Computed values

Within r2SCAN+rVV10, cubic ZrRu(100) on orthorhombic AuSn4(010) is found to have a work of separation of 3.01 J/m^2, a d_min (film–substrate) of 2.73 angstrom and a work function difference (ZrRu minus AuSn4) of -0.27 eV. Within r2SCAN+rVV10 with HSE06 band edges, orthorhombic InOF(100)/cubic SiGe(110) is found to have a valence band offset E_v(InOF) − E_v(SiGe) of -3.51 eV and a conduction band offset E_c(InOF) − E_c(SiGe) of -1.37 eV. Within r2SCAN+rVV10 with HSE06 band edges, P-4m2 InGaSb2(100) [zincblende (110)] on P-4m2 Si3Ge(112) [diamond structure (110)] is found to have a valence band offset E_v(InGaSb2) − E_v(Si3Ge) of 0.15 eV and a conduction band offset E_c(InGaSb2) − E_c(Si3Ge) of -0.56 eV. interfacial Cl interstitial, TiN(001) on Si(001) (1.35×10¹⁴ per cm²) was studied in r2SCAN (remark: the contact is strongly strained; a lone dopant may differ; an idealized interface; this method failed its lab check), where its energy of an interstitial in bulk Si relative to the main interface site equals 3.40 eV, its energy with respect to the main interfacial site when replacing Si in the first atomic layer of silicon equals -0.05 eV, its relative energy of the interface interstitial (main interface site as zero) equals 0.00 eV and its ΔE (main interface site → interstitial site in bulk TiN) equals 10.39 eV. Within r2SCAN+rVV10, tetragonal MgF2(110) on orthorhombic TcP3(100) is found to have a work of separation of 0.22 J/m^2, a d_min (film–substrate) of 2.44 angstrom and an interface dipole of -0.07 eV. Within r2SCAN, crystalline Nb3Zr deposited on a-HfO2, with 7 interfacial O atoms per nm² (remark: a learned potential made the glass) is found to have a vacuum work function of the electrode cleaved from the insulator of 3.493 eV and an unrelaxed W_sep of 1.917 J/m^2. Within r2SCAN with hybrid band edges, the a-La0.5Ta0.5O1.71N0.19–InGaAs2 interface (remark: a learned potential made the glass; this method failed its lab check) is found to have an electron injection barrier of 2.532 eV and a hole injection barrier of 1.879 eV. Within HSE06 + SOC, the interface of AlN with AlGaN (Al content 25%), coherently strained to (0001)-oriented GaN (remark: this method failed a lab check: barrier for holes) is found to have a valence band offset E_v(AlN) − E_v(Al0.25Ga0.75N) of -0.305 eV.